| Compound | Space group | Case | Functional | Result |
|---|---|---|---|---|
| Sn4ReNb3W4 | Amm2 | - | DFT-r2SCAN | DOS near E_F (about ±0.4 eV) 0.514 states/eV per atom |
| SnZnCl6 | R-3 | - | DFT-r2SCAN | average volume per atom 23.1 A^3/atom |
| MoNiSb2 | P6_3/mmc | - | DFT-r2SCAN | elastic stiffness constant C33 226.3 GPa; elastic stiffness constant C44 112.5 GPa; VRH Poisson's ratio 0.284; aggregate compressional wave velocity V_P 5.057 km/s; transverse wave speed c_T in a polycrystalline solid 2.778 km/s; Debye temperature Θ_D from the average sound velocity 347.6 K |
| Fe3CoPdCu | P3m1 | - | HISS | theoretical E_gap 0.00 eV |
| TiRu4Mo3 | I4/mmm | - | DFT-r2SCAN | DOS near E_F (about ±0.2 eV) 0.746 states/eV per atom; shear modulus (VRH average) 83.94 GPa; isotropic Young's modulus in the Voigt–Reuss–Hill (VRH) scheme 227.9 GPa; elastic stiffness constant C11 341.3 GPa; elastic stiffness constant C12 204.6 GPa; elastic stiffness constant C13 238.7 GPa |
| CuPtF4 | Immm | +1.5% axial strain in the [100] direction | DFT-r2SCAN | DOS near E_F (about ±0.2 eV) 0.262 states/eV per atom; spin polarization around the Fermi energy -80.54 %; highest spin magnetic moment among all atomic sites 0.586 μ_B; E_strain 0.378 meV per atom; uniaxial stress (tension positive) 0.742 GPa |
| MoTaSi2C4 | P3m1 | pressurized to 2 GPa | DFT-r2SCAN | a-axis length 3.139 Å; c-axis lattice parameter 11.01 Å; mass density 6.738 g/cm^3; average nearest-neighbor distance 1.946 Å; shortest Mo nearest-neighbour distance 2.015 Å; largest Mo–ligand distance in the first coordination shell 2.122 Å |
| α-Co | P6_3/mmc | -1.6% axial strain in the [1-100] direction | PBEsol+DMFT | largest local d moment surviving at long times in the paramagnet 0.626 μ_B; maximum instantaneous local moment of a d shell 1.576 μ_B; ratio of the quasiparticle effective mass to the band mass 1.982 |